Calculated properties

| crystal | space group | system | experimental value | method | remark | result |
|---|---|---|---|---|---|---|
| MnAl | Pmma | - | - | r2SCAN with spin–orbit coupling | - | orbital moments (spins along a, Mn) 0.016 μB; orbital moments (spins along b, Mn) 0.014 μB |
| rhombohedral PdCoO2(01-12)/cubic InSb(100) interface | - | - | - | r2SCAN+rVV10 | - | shortest distance across 2.18 Å |
| C12H12CaN2O8 | P21/c | chlorine on the oxygen site, position 4e, fractional coordinates 0.3, 0.57, 0.54, with the crystal's decomposition phases as atomic reservoirs | - | r2SCAN+rVV10 with HSE06 band edges | - | formation energy with Fermi level at valence band top (charge +1) -0.60 eV |
| AuCoTa2 | P4mm | - | - | r2SCAN meta-GGA | - | field gradient Vzz (Au) -5.42 ×10²¹ V/m²; field gradient's asymmetry (Au) 0.00 |
| ordered Mg0.5Zn0.5O | R-3m | - | Mg0.5Zn0.5O (alloy): band gap = 4.5 eV (film, metastable solid solution) | GW (G₀W₀@r2SCAN) | - | calculated band gap 5.44 eV |
| IrAg2O5 | C2/c | - | - | r2SCAN meta-GGA | - | field gradient's asymmetry (Ag) 0.32; field gradient Vzz (Ir) 15.7 ×10²¹ V/m²; field gradient's asymmetry (Ir) 0.49; quadrupole coupling size (Ir) 310 MHz; highest NQR line (Ir) 161 MHz |
| CdS | R3m | - | - | r2SCAN+rVV10 | - | rms displacement at 298 K (Cd, c) 0.144 Å; rms displacement at 298 K (Cd, perpendicular to c) 0.136 Å; rms displacement at 298 K (S, c) 0.128 Å; rms displacement at 298 K (S, perpendicular to c) 0.123 Å |
| amorphous SiO2–HfZr interface | - | - | - | r2SCAN meta-GGA | a learned potential made the glass; the effective work function missed its lab check | unrelaxed work of separation 2.225 J/m² |